First-principles data

## NbCd2SbO7 in Ima2, no. 46
mBJ results
calculated difference between the lowest direct gap and the fundamental band gap in mBJ: 0.10 eV